DFT results

formula	symmetry	case	method	remark	electron effective mass [electron masses]	expt.
Y3Sc2InN6 (yttrium scandium indium nitride)	Cm	-	TPSS	-	0.24	-
Ga2TeS	R3m	-	LDA+SOC	-	0.28	-
La2YNbO7 (lanthanum yttrium niobium oxide)	Ama2	-	PBEsol	doubtful	1.51	-
Zn2Mg2S3Se	Pmm2	-	PBEsol	-	0.19	-
Zn5Se2Te3	R3m	-	WC	-	0.08	-
SiGeO4	P63	-	AM05	-	0.56	-
GeSi2N4	P21/m	-	rev-vdW-DF2	-	0.42	-
antimony(III) sulfide	R-3m	freestanding sheet, 3-layer stack	PBE+D3(BJ)	-	0.15	-
CdZnSiGeO6	R3	-	PBEsol	-	0.24	-
LiNa3O2 (lithium sodium oxide)	Ibam	-	PBE	-	0.26	-
HfZrBr8	P2	-	optB88-vdW	doubtful	5.06	-
InB2Al3N6	P1	-	SCAN	doubtful: the cells may differ in a second way, such as a distortion that only some of them made, so their differences needn't come from the stated change	0.47	-
H2CuSO5	P-1	sheet, 1 layer	PBE+D3(BJ)	-	5.34	-
Cs3P2BrCl8	C2/m	-	r2SCAN	doubtful	0.62	-
3R-molybdenum(IV) sulfide	R3m	-	vdW-DF2	-	0.77	MoS2 (P63/mmc): electron mass 0.85 m_e (approximate, electron-doped surface layer, density of order 1e13 cm-2, ARPES)
Ti2HfSnS8 (titanium hafnium tin sulfide)	C222	-	optB88-vdW	doubtful: the gap is so narrow that the bands may be inverted	0.38	-